HfN (space group P63/mmc), (10-10) surface, 10.9 Å film / GGA-PBE / average DOS within approximately ±0.2 eV of the Fermi level: 0.389 states/eV per atom
demicheleite-(I) (BiSI), (010)-oriented surface, film thickness 6.2 Å / GGA-PBE / ionization potential: 5.18 eV [experimental value: BiSI (Pnma): ionisation energy = 6.1 eV (approximate, BiOI contamination on sample surface)]
Ni (space group Fm-3m), (001) surface, 6.9 Å film / GGA-PBEsol / mean nearest-neighbour distance: 2.407 angstrom / slab thickness between the outermost nuclei: 5.102 angstrom / shortest interatomic contact: 2.407 angstrom
GeSi3 (space group R3) / GGA-PBEsol / calculated max. energy gap near E_F: 0.302 eV / calculated gap between the highest occupied and lowest unoccupied levels: 0.302 eV
Li₂ZrTeO₆ (space group R3), V_Zr⁰, cell size N_atoms = 40 / SCAN / calculated max. energy gap near E_F: 2.104 eV / calculated gap between the highest occupied and lowest unoccupied levels: 0.000 eV [experimental value: undoped Li2ZrTeO6 (R3): band gap = 4.06 eV]
In2GaPAs2 (space group P3m1), (11-20) surface, 8.4 Å film / HSE / calculated lowest direct band-gap energy E_dir: 1.718 eV
CdHg2SeTe2 (space group P3m1), (11-20) surface, 6.9 Å film / GGA-PBE / conduction band minimum below the vacuum level: 4.22 eV
HfSnO₄ (space group Cmmm) / GGA-PBEsol / formation energy from the elements: -2.70 eV atom⁻¹
Al₅P₃As₂ (space group Imm2) / PET-MAD-S 1.6 (machine-learned potential) / atomic volume: 21.5 Å³ per atom
WMo6C7 (space group P-6m2) / DFT-LDA / average DOS within approximately ±0.4 eV of the Fermi level: 0.221 states/eV per atom
Li₃GaAl₂O₆ (space group C2/m), Li_Al⁰, 36-atom cell, chemical potentials of the pure elements / r²SCAN (remark: doubtful: it includes the strain energy of another functional's geometry) / ΔE_f: 7.43 eV
Hf₂Ta₃C₅ (space group I4/mmm), (110)-oriented surface, film thickness 4.5 Å / r2SCAN+rVV10 / average DOS within approximately ±0.2 eV of the Fermi level: 0.339 states/eV per atom